[r²SCAN] ZnSi2PN5 (#4): volumetric mass density = 3.84 g cm⁻³, energy relative to competing phases = 134 meV per atom, E_coh = 5.04 eV atom⁻¹